- O_i in a-In-Ga-Zn-O (In:Ga:Zn = 1:2:1), at a site where it rests at charge 0 as a peroxide ion, with O bonded to Ga at 1.87 Å, Zn at 2.22 Å, and O bonded to Zn at 1.96 Å, In at 2.15 Å, Fermi level at the conduction band minimum, against ½O2: DD-PBE0 (remark: a learned potential made the glass; not checked against measurements, and a related check on crystals missed; a single hole may be bound too weakly; one site in one model) E^f (q = -1) 0.44 eV
- slab model of the orthorhombic Pca21 ZrO2 (001) surface (free-standing, 4 cation layers), polar axis [001], coverage of 2 H2O per 27 Å² on each face, with 1 H⁺ per 27 Å² shifted from the positive face to the negative face: LDA on r2SCAN+rVV10 geometries (remark: not checked against measurements) γ_surf (mean of both faces, relative to the crystal and free H2O at 0 K) -0.60 J m⁻², energy with respect to the bulk monoclinic (P21/c) phase and isolated H2O at 0 K -211.5 meV per cation, energy of the parent bulk crystal relative to the bulk monoclinic (P21/c) phase 40.1 meV per cation
- gas-phase reaction CuCp(NMe3) → CuCp + NMe3: a collision-limit estimate on ωB97M(2)//PBE0-D3(BJ) (remark: not checked against measurements) log10 of the upper-bound first-order rate constant (s⁻¹) in the high-pressure limit at 200 °C -2.0, log10 of the upper-bound first-order rate constant (s⁻¹) in the high-pressure limit at 300 °C 1.4, log10 of the upper-bound first-order rate constant (s⁻¹) in the high-pressure limit at 400 °C 3.8
- the gas-phase reaction RuCl4 → RuCl3 + Cl: rev-vdW-DF2//PBE0-D3(BJ) (remark: not checked against measurements; a ground state's spin is unsure) molar enthalpy of reaction at 298 K 291.4 kJ/mol
- the gas-phase dissociative electron attachment e⁻ + GeFI2 → GeFI + I⁻: CCSD(T)//ωB97X-D3(BJ) (remark: not checked against measurements) thermochemical onset at 0 K -2.17 eV
- the aqueous reaction H3PO4 + Zn(OH)(OSn(OH)3)(H2O)2 → Sn(OH)3(OP(O)(OH)2) + Zn(OH)2(H2O)2, undissociated molecules at 1 mol/L in pure water, no explicit solvent: ωB97M-V/SMD//B3LYP-D4 (remark: checked against only a few measurements) ΔG_rxn at 25 °C -5.5 kJ/mol, electronic reaction energy 14.5 kJ/mol
- gaseous BH, name: boron monohydride: ωB97M-V//ωB97X-D3(BJ) (remark: more diffuse functions might bind the anion more) B 2p contribution to the orbital occupied by the extra electron at the optimized anion geometry 99 %, r_rms of the extra electron's orbital in the relaxed anion 2.3 Å
- perovskite SrTiO3 with 1 Al for Ti and 1 F for O in 4 formula units, lowest arrangement found, stress-free, space group P4, pseudocubic axes a ≤ b ≤ c, single domain at 0 K and fixed strain: PBEsol (remark: the same calculation in r2SCAN+rVV10 missed its lab check; the cell is polar, so this may be a frozen ferroelectric's response; omits the quantum motion that keeps real SrTiO3 non-polar) large-signal permittivity along b over ±1 MV/cm 99.9, b-axis polarisation at 1 MV/cm relative to zero field 8.76 μC cm⁻², W_st (1 MV/cm, E ∥ b) 3.74 J/cm³
- a stack of α-In2Se3-type In2S3 (fourfold side down), α-In2Se3-type In2S3 (fourfold side up) and α-In2Se3-type In2S3 (fourfold side down) (bottom to top) in AbBcA BcAaB AbBcA stacking, sites lettered from the bottom, anions in capitals: LDA (remark: not checked against measurements) Δz between the facing atomic planes of layers 1 and 2 (bottom layer = 1) 2.695 Å, Δz between the facing atomic planes of layers 2 and 3 (bottom layer = 1) 2.882 Å
- bare C54-TiSi2(001), surface Ti atom (bonded to 2 H and 8 Si, and to C of the adsorbate; level with the adsorbate-free surface's top heavy atom) beside intact adsorbed Pt(MeCp)Me3, coverage 0.64 per nm²: r2SCAN+rVV10 (remark: the thin slab distorts; the surface is metastable, as it has a lower form; partly dissociated, with a bond stretched by over 18%; at best metastable, as a reacted form is lower) length of the shortest titanium–hydrogen bond 2.11 Å, largest bond length d(Ti–H) 2.13 Å, length of the shortest titanium–silicon bond 2.54 Å, largest bond length d(Ti–Si) 2.95 Å, Ti(surface)-C(adsorbate) bond distance 2.23 Å
- clean Mo(110) surface, Cl atom (in Cl4Mo; bonded to Mo, and to 3 Mo of the surface; one of 2 alike) of the adsorbed product of the step MoCl5 → MoCl4* + Cl*, coverage 0.89 × 10¹⁴ cm⁻²: RPBE ΔSCF on r2SCAN+rVV10 geometries (remark: its lab check passed, but had no case like this; the product may have lower forms) Cl 2p3/2 core-electron binding energy (CEBE) from E_F on a scale anchored to one measured line 199.46 eV
- the gas-phase dissociation TiClBr⁺ → TiBr + Cl⁺: ωB97M-V//ωB97X-D3(BJ) (remark: not checked against measurements) fragmentation energy at 0 K 9.88 eV
- clean Cu(111) surface, reaction C4H10N* + H2O → BuNH2 + OH* at a full inhibitor layer of butylamine (bound by BuNH2 → C4H10N* + ½ H2; 6.1 per nm²), slab cell with a surface area of 1.48 nm²: rev-vdW-DF2//r2SCAN+rVV10 (remark: r2SCAN+rVV10 missed its lab check on layers' densities and losses; an unconfirmed saddle) E_TS − E(separated reactants) 0.36 eV, largest step barrier relative to a minimum on the path 0.01 eV
- dehydrated a-SiO2 surface carrying free OH groups (1.4 per nm²) alongside strained, exposed Si atoms, C atom (in C2H5O; bonded to 2 H, O and C) of reacted Si(OEt)4 (split into C6H15O3Si (on O) and C2H5O (on Si)), coverage 0.69 × 10¹⁴ cm⁻²: HSE06 ΔSCF on r2SCAN+rVV10 geometries (remark: not checked against measurements; one small patch, and a learned potential made the glass; the surface is metastable, as it has a lower form; other products may be lower) core-level C 1s binding-energy shift (relative to C bonded to 2 H, O and C in gaseous Si(OEt)4) 0.24 eV
- OH-terminated amorphous HfO2 (6.7 OH nm⁻²), reaction Hf(MeCp)2Me(OMe) → Hf(MeCp)2(OMe)* + Me* (Hf(MeCp)2Me(OMe) = methoxo(methyl)bis(methylcyclopentadienyl)hafnium), slab cell with a surface area of 1.19 nm²: HSE06-D3(BJ)//r2SCAN+rVV10 (remark: not checked against measurements; one patch of a glass that a learned potential made; other bonds change too) reaction energy before product desorption, relative to the separated reactants -1.23 eV
- gas-phase electron-impact dissociative ionization e + Si(SiCl3)Cl → SiCl⁺ + SiCl3 + 2e: B2GP-PLYP-D3(BJ)//ωB97X-D3(BJ) (remark: not checked against measurements) thermochemical onset at 0 K 9.81 eV
- Pd/Si-terminated Fe2P-type Pd2Si(0001) with one adsorbed C atom per cell, cut with its top layer 1.75 Å above the next (Pd/Si) layer, termination variant 1, 145 Å² surface cell: r²SCAN mean length of the Pd–C bonds joining the added atoms to the substrate 2.37 Å, mean length of the Si–C bonds joining the added atoms to the substrate 1.88 Å
- polar o-ZrO2 co-doped on the cation sublattice with Ca (3.12%) and Ta (6.25%), no applied stress, one SQS realization with cell contents Zr29Ta2CaO64: LDA (remark: not checked against measurements) Hill average of the bulk modulus, K_H 220 GPa, G_H 108 GPa
- pseudomorphic Ir on Cu(110), 1 monolayer: r2SCAN+rVV10 vacuum level relative to the Fermi level 5.55 eV, minimum first-layer–substrate Cu distance 2.54 Å, Bader charge per atom in the first layer -0.28 e, magnitude of the Hirshfeld spin moment per top-layer atom 0.00 Bohr magnetons, E_d − E_F of the surface layer -1.87 eV
- calcium monosilicide (CaSi) [#63], v_Si center: PBEsol + dilute-defect thermodynamics (remark: the same calculation in r2SCAN missed its lab check on diffusion in compounds) apparent activation energy of defect formation at 300 °C in the perfectly stoichiometric compound 1.58 eV, effective formation energy at 300 °C with 0.2 at.% excess Ca 0.00 eV, effective formation energy at 300 °C with 0.2 at.% excess Si 2.55 eV
- HO2⁻-mediated Ge–H bond oxidation of the SiGe model cluster Ge(SiH3)(OH)2–H in aqueous solution, concerted oxidation with 3 additional explicit waters, etchant concentration 1 mol L⁻¹: ωB97M-V/SMD//B3LYP-D4 (remark: this method missed its lab check; probably too high, as this functional overestimates saddles with a long O-O bond; ωB97M-V's barriers for Ge and SiGe are far above those from measured etch rates) ΔG‡ component at 25 °C from the electronic energy in vacuum -24.8 kJ/mol, implicit solvation contribution to the free energy barrier at 25 °C 70.3 kJ/mol, contribution of the zero-point energy change to the free energy of activation at 25 °C 3.0 kJ/mol, thermal enthalpy contribution to the Gibbs free energy of activation at 25 °C 0.0 kJ/mol, contribution of the entropy of activation to ΔG‡ at 25 °C (−TΔS‡) 52.3 kJ/mol
- tetragonal rutile tin(IV) oxide, (H_i–In_Sn) defect complex, charge 0, C1 symmetry, local vibrational mode: the highest of 3, mainly a stretch of O-H: HSE06 at r2SCAN's lattice harmonic vibrational frequency 3520 cm⁻¹
- Tl-doped Ge (Fd-3m, 6.8×10²⁰ cm⁻³, 1.56 at.% substitutional Tl), regularly spaced neutral dopants, constrained to the pristine r2SCAN cell, no SO coupling, CBM assigned to the L point: TASK on r2SCAN geometries (remark: not checked against measurements) M_rms·V_cell for dopant scattering of holes (q = 0.55 Å⁻¹, states 0.38 eV from E_v) 130 eV Å³
- monoclinic P21/c Hf0.5Zr0.5O2 doped with 6.25% Si on the cation sites, in-plane lattice fixed to the polar phase's (001) plane at 0% biaxial strain, most stable orientation of this phase, one Hf15Zr15Si2O64 special quasirandom structure: LDA (remark: not checked against measurements) mean static k value at fixed strain 17.8, ε_zz(0) at fixed strain, z along the film normal, long and twofold axes perpendicular to z 20.7, tr(ε_∞)/3 5.04, ε_min^S (static, smallest principal value) 15.4, ε_2^S (static, ε_1^S ≤ ε_2^S ≤ ε_3^S, principal values) 17.4, ε_max^S (static, largest principal value) 20.7